Calculated properties

r²SCAN-D4//ωB97X-D3(BJ) gives the reactant complex of the gas-phase insertion Ni(tmeda)Cl2 + SiH2 → Ni(SiH2Cl)(tmeda)Cl (triplet; tmeda: tetramethylethylenediamine) (remark: not checked against measurements) a relative enthalpy ΔH at 298 K (isolated reactants taken as zero) of -137.0 kJ/mol.
ωB97X-D3(BJ) predicts that the transition state of the gas-phase oxidative addition Ir(CH2CHCH2)(CO)3 + Si2H6 → Ir(CH2CHCH2)(SiH3)2(CO)3 (singlet path) has a d(Si–Si) of the breaking bond of 2.38 Å, a Si-Si Mayer bond order (breaking bond) of 0.90, a Ir-Si distance (shorter forming bond) of 2.87 Å, a Ir-Si Mayer bond order (shorter forming bond) of 0.18, a Ir-Si distance (longer forming bond) of 2.94 Å and a Ir-Si Mayer bond order (longer forming bond) of 0.15.
transition-state theory on rev-vdW-DF2//r²SCAN+rVV10 gives the ligand transfer F* + GeCl4 → Cl* + GeFCl3, which hands Cl to a top Si atom (originally bonded to 3 O and 1 F) on α-cristobalite SiO2(101) with 4.9 F per nm² (1.63 nm² cell) (remark: r2SCAN+rVV10 missed its lab check on barriers) a log10 of the rate per vacant site in s⁻¹ for barrier crossing from the gas phase, 1 Torr and 150 °C of -20.4, a log10 of the rate per vacant site in s⁻¹ for barrier crossing from the gas phase, 1 Torr and 250 °C of -16.4, a log10 of the rate per vacant site in s⁻¹ for barrier crossing from the gas phase, 1 Torr and 350 °C of -13.6, a log10 of the rate coefficient in s⁻¹ for crossing the activation barrier from the adsorbed state, 150 °C of -12.3, a log10 of the rate coefficient in s⁻¹ for crossing the activation barrier from the adsorbed state, 250 °C of -7.7 and a log10 of the rate coefficient in s⁻¹ for crossing the activation barrier from the adsorbed state, 350 °C of -4.6.
HSE06 predicts that a Zn dopant on a Hf site (ZnHf) in tetragonal HfSiO4 (space group I41/amd) (global-minimum configuration found for each charge state) (remark: not checked against measurements) has an ε(0/-2) − E_VBM at ΔV/V = -1.5% (hydrostatic) of 1.214 eV, an ε(0/-2) − E_VBM at ΔV/V = +1.5% (hydrostatic) of 1.223 eV, a defect level E(0/-2) − E_v, (001) biaxial strain of -2% of 1.249 eV, a defect level E(0/-2) − E_v, (001) biaxial strain of +2% of 1.238 eV, a Fermi level above E_V at which the stable charge state changes between 0 and -2, for the lowest-energy defect orientation at -1% strain under uniaxial stress along [100] of 1.235 eV and a Fermi level above E_V at which the stable charge state changes between 0 and -2, for the lowest-energy defect orientation at +1% strain under uniaxial stress along [100] of 1.232 eV.